Calculated properties

Hf2SnSiO8 (Pmm2)
functional: DFT (r2SCAN)
remark: doubtful: it includes the strain energy of another functional's geometry
formation energy: -2.86 eV/atom

Pb2ZrTiO6 (Amm2), neutral Pb vacancy, 30-atom cell, from the pure elements
functional: DFT (PBE)
remark: doubtful: it includes the strain energy of another functional's geometry
formation energy: 3.61 eV

(110)-oriented CaGeMg surface (F-43m, No. 216), 4.8 Å film
functional: WC
electron affinity: 1.97 eV

Al2Ga9InN12 (P31m, No. 157)
functional: PET-OMat-S+D3(BJ) (machine-learned potential)
shear modulus (Hill average): 108.1 GPa
Young's modulus (Hill average): 268.8 GPa
highest zone-centre vibration of the computed cell: 735.3 cm⁻¹
energy of mixing from InGa3N4 and AlGa3N4 in the P3m1 structure: -12.76 meV/atom
Poisson's ratio (Hill average): 0.244
Vickers hardness (empirical estimate): 16.32 GPa

(110)-oriented BiInIr surface (F-43m, No. 216), 9.1 Å film
functional: DFT (PBEsol)
remark: doubtful: it includes the strain energy of another functional's geometry
surface energy: 0.93 J/m2

HgZnS2 (P3m1), Sb substituting for S (site 3 of 8), 4.17% Sb
functional: DFT-LDA
lattice constant a: 3.925 Å
lattice constant c: 26.22 Å
mean distance from the doped site to its 4 nearest neighbours: 2.567 Å
change in volume per atom: 1.282 %

(100)-oriented AgLi2Sb surface (Cmcm, No. 63), 12.1 Å film
functional: HSE06@PBE
ionization potential: 3.64 eV

Al2B2P3Sb (Amm2, No. 38)
functional: DFT (PBE)
remark: doubtful: the gap is so narrow that the bands may be crossed or inverted
computed band gap: 0.03 eV

vanadium dioxide(R), (100) surface, 9.2 Å film
functional: DFT (r2SCAN)
density of states within about 0.2 eV of the Fermi level: 0.335 states/eV per atom
spin polarisation near the Fermi level: 100 %
largest spin moment on one atom: 1.137 μB

Al4OsRu (C2/m, No. 12)
functional: PET-MAD-S 1.6+D3(BJ) (machine-learned potential)
shear modulus (Hill average): 128.9 GPa
Young's modulus (Hill average): 308.8 GPa
Poisson's ratio (Hill average): 0.197
longitudinal speed of sound in a polycrystal: 6.489 km/s
transverse speed of sound in a polycrystal: 3.985 km/s
elastic Debye temperature: 548.5 K

VNbMo2O10 (P4mm), neutral O vacancy (next to 1 V), 28-atom cell
functional: MS2
remark: doubtful
density of states within about 0.4 eV of the Fermi level: 0.226 states/eV per atom
spin polarisation near the Fermi level: -10.72 %

GaInS2 (R3m, No. 160)
functional: PBE+D3(BJ)
volume: 23.7 Å³/atom